At the DFT-HSE06 level, a neutral silicon-site vacancy (V<sub>Si</sub>) (site 1 of 2) in CsSiTe<sub>3</sub> (Cc, no. 9) (supercell of 40 atoms) shows a calculated maximum gap around the Fermi energy of 1.732 eV and a calculated ε(lowest unoccupied) − ε(highest occupied) of 1.732 eV.